Computed values

DFT-HSE06 gives B on Ga's site in zinc-blende GaP (F-43m) an only stable charge state of 0.00 e.
r2SCAN with HSE06 band edges gives Y on Al's site in ScAl7N8 (Cm) (an ordered alloy, on the 2a site with 4 N neighbours at a mean 1.91 Å) (remark: a further charge may be stable) an only stable charge state of 0.00 e.
DD-RSH-CAM gives a Na interstitial defect (Na_i) in tetragonal hafnium oxide (remark: the carriers may be the host's own; a lower state may be missing; a further charge may be stable; this method missed its lab check) an only stable charge state of 1 e.
DFT-HSE06 predicts that Zn at the Sn position (ZnSn) in alpha-tin monoxide (P4/nmm, #129) (remark: this method missed its lab check) has an only stable charge state of 0.00 e.
DD-RSH-CAM predicts that a Li interstitial defect (Li_i) in alpha-tellurium dioxide (remark: the carriers may be the host's own; a lower state may be missing; a further charge may be stable; this method missed its lab check) has an only stable charge state of 1 e.
r2SCAN with HSE06 band edges predicts that Gd at the Zr position (GdZr) in monoclinic zirconia (remark: a further charge may be stable; this method missed its lab check) has an only stable charge state of -1 e.
DFT-HSE06 gives Ge at the Si position (GeSi) in beta-molybdenum disilicide (P6_222, #180) (remark: this method missed its lab check) an only stable charge state of 0.00 e.
DD-RSH-CAM predicts that Zn at the Ge position (ZnGe) in rhombohedral germanium telluride (remark: a further charge may be stable; this method missed its lab check) has an only stable charge state of 0.00 e.
DFT-HSE06 predicts that interstitial Ar in α-quartz SiO2 (P3221) (remark: a lower state may be missing; this method missed its lab check) has an only stable charge state of 0.00 e.
DD-RSH-CAM predicts that a Pt interstitial defect (Pt_i) in silicon-I (remark: a lower state may be missing; a further charge may be stable; this method missed its lab check) has an only stable charge state of 0.00 e.
DD-RSH-CAM predicts that Y at the Sb position (YSb) in rhombohedral antimony telluride (R-3m, #166) (remark: this method missed its lab check) has an only stable charge state of 0.00 e.
DD-RSH-CAM gives Ga at the In position (GaIn) in ordered In0.75Al0.25As (P-43m, #215) (alloy with ordered site occupancies) an only stable charge state of 0.00 e.
DD-RSH-CAM predicts that Al at the B position (AlB) in zinc-blende boron phosphide has an only stable charge state of 0.00 e.
r2SCAN with HSE06 band edges gives O on S's site in zinc-blende CdS (F-43m) an only stable charge state of 0.00 e.
DFT-HSE06 gives a C interstitial defect (C_i) in 3R-indium monoselenide (remark: a further charge may be stable; a lower state may be missing; this method missed its lab check) an only stable charge state of 0.00 e.
DD-RSH-CAM predicts that an Ar interstitial defect (Ar_i) in ordered Ge0.25Si0.75 (P-4m2, #115) (alloy with ordered site occupancies) (remark: a lower state may be missing; this method missed its lab check) has an only stable charge state of 0.00 e.
DD-RSH-CAM predicts that N at the As position (NAs) in cubic aluminum arsenide has an only stable charge state of 0.00 e.
DD-RSH-CAM predicts that interstitial O in In4AsP3 (P-43m) (an ordered alloy) (remark: a lower state may be missing; this method missed its lab check) has an only stable charge state of 0.00 e.
r2SCAN with HSE06 band edges predicts that Si on Ge's site in alpha-quartz GeO2 (P3121) has an only stable charge state of 0.00 e.
r2SCAN with HSE06 band edges gives S on Se's site in zinc-blende ZnSe (F-43m) an only stable charge state of 0.00 e.
DD-RSH-CAM gives Er at the Ga position (ErGa) in zinc-blende gallium antimonide an only stable charge state of 0.00 e.
r2SCAN+rVV10 with HSE06 band edges gives B at the In position (BIn) in zinc-blende indium antimonide (F-43m, #216) (remark: this method missed its lab check) an only stable charge state of 0.00 e.
r2SCAN+rVV10 with HSE06 band edges predicts that Al on As's site in As2Se3 (C2/m) (on the 4i site with 6 Se neighbours at a mean 2.68 Å) (remark: a further charge may be stable; this method missed its lab check) has an only stable charge state of 0.00 e.
r2SCAN with HSE06 band edges predicts that an Ar interstitial defect (Ar_i) in beta-silicon nitride (remark: a lower state may be missing) has an only stable charge state of 0.00 e.